r2SCAN+rVV10 run on bare Co(0001), reaction [C6H17N2Si]* + Ru(EtCp)2 → EtCp* + [C6H17N2Si]Ru(EtCp)* (Ru(EtCp)2 = bis(ethylcyclopentadienyl)ruthenium) at a full inhibitor layer of bis(dimethylamino)dimethylsilane (bound by SiMe2(NMe2)2 → SiC6H17N2* + ½ H2; 0.7 per nm²), 1.47 nm² cell (remark: not checked against measurements) finished: final-state energy with products adsorbed, relative to reactants at infinite separation = 0.09 eV
PBE0-D3(BJ)/SMD//B3LYP-D4 run on reaction of the silicon oxynitride model cluster Si(NHSiH3)2(OH)-OSiH3 with HF and H3O⁺ in water to break the Si–O bond, associative route in 1 M pre-associated etchant with 3 extra explicit solvent waters (remark: this method missed its lab check) finished: Gibbs free energy of the reactant complex relative to the separated reactants at 25 °C = 12.2 kJ mol⁻¹, Gibbs free energy of the first transition state (Si-F bond formation and H transfer) relative to the separated reactants at 25 °C = 35.9 kJ mol⁻¹, Gibbs free energy at 25 °C of adduct intermediate Int1 referenced to the infinitely separated reactants = -12.7 kJ mol⁻¹, G_rel of the 2nd TS (H transfer, 25 °C, reference: reactants at infinite separation) = 1.3 kJ mol⁻¹, Gibbs free energy change from the separated reactants to the second intermediate, an adduct, at 25 °C = -25.0 kJ mol⁻¹, Gibbs free energy of TS3 (Si-O bond formation) relative to the separated reactants at 25 °C = 2.8 kJ mol⁻¹
ωB97M-V//ωB97X-D3(BJ) run on the gas-phase dissociative ionization e⁻ + Hdmae → (CH3)2NCH2CH2 + OH⁺ + 2 e⁻, parent molecule: 2-dimethylaminoethanol finished: thermodynamic threshold (T = 0 K) = 17.05 eV
scalar-relativistic Hartree-Fock run on isolated neutral Li–Mo atom pair, lowest-energy state found, with respect to the isolated atoms (remark: not checked against measurements) finished: V(r = 2.4 Å) = 0.321 eV
r²SCAN run on amorphous In-Ga-Zn oxide (In:Ga:Zn = 4:1:1), O atom (bonded to 3 In and 1 Zn at 2.04 to 2.29 Å), defect-free, quenched sample 2 (remark: such values missed their lab check; a learned potential made the glass) finished: ¹⁷O quadrupolar coupling constant C_Q = 1.50 MHz, EFG asymmetry parameter η = 0.14
rev-vdW-DF2 run on double-layer α-In2Se3 with an AbBcA lower layer (4-fold side down) and a BaCcB upper layer (4-fold side up), stacking listed bottom to top, anions in uppercase, symmetric dual-gate doping, electronic temperature 300 K, fixed atomic positions, step = top minus bottom vacuum potential, both extrapolated to the midplane between the outermost atoms (remark: the same calculation in r2SCAN+rVV10 missed its lab check) finished: potential step ΔV at 3×10¹³ cm⁻² electron doping = 21.0 mV
transition-state theory on HSE06-D3(BJ)//r2SCAN+rVV10 run on otherwise H-saturated Si(110), reaction Si2H6(g) → SiH3* + SiH3* (dissociative adsorption) at two bonded surface atoms (bare Ge and bare Ge), 1.25 nm² surface cell (remark: r2SCAN+rVV10 missed its lab check on barriers) finished: log10 of the gas-surface reaction rate in s⁻¹ per free site at a reactant gas pressure of 1 Torr and 400 °C = -0.2, log10 of the gas-surface reaction rate in s⁻¹ per free site at a reactant gas pressure of 1 Torr and 600 °C = 0.2, log10 of the gas-surface reaction rate in s⁻¹ per free site at a reactant gas pressure of 1 Torr and 800 °C = 0.6, log10 of the gas-surface reaction rate in s⁻¹ per free site at a reactant gas pressure of 1 Torr and 1000 °C = 0.8, log10 of the rate constant in s⁻¹ from the adsorbed state at 400 °C = 6.2, log10 of the rate constant in s⁻¹ from the adsorbed state at 600 °C = 7.5
r²SCAN run on CaF2 [Fm-3m], CaF2 prototype, tensile axis ∥ [111], all other σ_ij = 0 finished: lowest normal-mode frequency of a small supercell at tensile strain ε = 7.5% (centre-of-mass translations omitted, negative for an unstable mode) = 2.68 THz, lowest normal-mode frequency of a small supercell at tensile strain ε = 10% (centre-of-mass translations omitted, negative for an unstable mode) = 1.53 THz
RPBE on r2SCAN geometries run on Ta2N [P-31m], Cu migration by the vacancy mechanism, on Ta's site, paired with a vacancy of Ta, rich limits set by the pure elements or spontaneous vacancies, ignoring other compounds (remark: the same calculation in r2SCAN missed its lab check; diffusion in real samples may be far faster) finished: Ta-rich activation energy for diffusion via equilibrium vacancies = 5.28 eV, N-rich activation energy for diffusion via equilibrium vacancies = 4.10 eV
r2SCAN+rVV10 run on non-polar orthorhombic (Pbcn) Hf0.5Zr0.5O2 with Ge on 3.12% of the cation sites, stress-free, one quasi-random Zr16Hf15GeO64 cell finished: O effective coordination number = 2.9, mean O bond length = 2.080 Å
r2SCAN ΔSCF on r2SCAN+rVV10 geometries run on non-crystalline Al2O3 carrying 7.2 OH per nm² of surface, surface O atom (bonded to H and 2 Al; donating an H bond to O; 2.5 Å below the adsorbate-free surface's top heavy atom) beside the adsorbed product of the step O-H* + HfCl4 → O-HfCl3* + HCl, adsorbed at a surface density of 0.90 × 10¹⁴ per cm² (remark: its lab check passed, but had no case like this; one small patch, and a learned potential made the glass; the surface is metastable, as it has a lower form; the product may have lower forms) finished: O 1s binding energy (referenced to the vacuum level of the adsorbate-free surface, calibrated to one measured line) = 537.93 eV, E_B(O 1s) − E_B(substrate O 1s) = 1.90 eV, O 1s BE shift from the substrate line (initial-state part only) = 1.34 eV, O 1s final-state shift vs. the substrate line = 0.56 eV
transition-state theory on rev-vdW-DF2//r2SCAN+rVV10 run on clean (110) facet of W, reaction C4H11OSi* → CH3* + C3H8OSi* at a full inhibitor layer of methoxytrimethylsilane (bound by SiMe3(OMe) → SiC4H11O* + ½ H2; 2.7 per nm²), 1.48 nm² supercell (remark: r2SCAN+rVV10 missed its lab check on layers' densities and losses; other bonds change too; some of the layer's molecules broke further as it was packed) finished: activation energy of the forward reaction from the local Arrhenius slope at 250 °C = 0.98 eV, log10(k_f/s⁻¹) at 250 °C = 3.6, log10(forward TOF / s⁻¹) at 250 °C, without the back reaction = 3.6
rev-vdW-DF2//r2SCAN+rVV10 run on bare Pt(111), MoO2Cl2 adsorbed on a full inhibitor layer of butanethiol (bound by BuSH → C4H9S* + ½ H2; 5.4 per nm²), less one molecule per cell,, 1.67 nm² cell (remark: not checked against measurements; it binds more strongly between the inhibitors; the adsorbed precursor is ionized, so this holds only at about one per cell) finished: non-dissociative adsorption energy (negative if bound) = -0.95 eV
r²SCAN run on amorphous InGaZnO4 generated with a cooling rate of 270 K/ps, O atom (bonded to 2 In and 2 Zn; 3.59 Å from the defect) at an O vacancy holding two H (charge 0; as two H on metals; the missing O was bonded to 1 In, 1 Ga and 2 Zn; nearest metals Ga at 1.8 Å, Zn at 2.0 Å, In at 2.2 Å, Zn at 2.3 Å and In at 3.6 Å) (remark: not checked against measurements; a learned potential made the glass; with the core hole its sign may differ) finished: initial-state contribution to the O 1s binding energy shift from the average over O atoms in the defect-free film = 0.15 eV, defect-induced initial-state shift in the O 1s binding energy of the same atom = 0.01 eV
GGA-PBEsol run on Cu [Fm-3m], adsorbed atomic Se on the (111) surface, unreconstructed, with the A step (close-packed, with a square microfacet), on the vicinal (557) surface with terraces 12.4 Å wide, one Se per 7.6 Å of step, with Se in the terrace's middle, in an hcp hollow, bonded to 3 Cu of the terrace (remark: converged only to about 0.04 eV) finished: work function change relative to the clean surface = 0.12 eV
transition-state theory on rev-vdW-DF2//r2SCAN+rVV10 run on amorphous SiO2 with 4.1 OH per nm², diethyl sulfide adsorbed, 1.45 nm² cell (remark: not checked against measurements; one patch of a glass that a learned potential made; the slab has a lower form) finished: k_B T² d ln k_des/dT for molecular desorption at 250 °C = 0.85 eV, log10 k_des (k_des in s⁻¹) for desorption of the intact molecule at 150 °C = 5.9, log10 k_des (k_des in s⁻¹) for desorption of the intact molecule at 250 °C = 7.8, log10 k_des (k_des in s⁻¹) for desorption of the intact molecule at 350 °C = 9.1, log10 k_des (k_des in s⁻¹) for desorption of the intact molecule at 450 °C = 10.1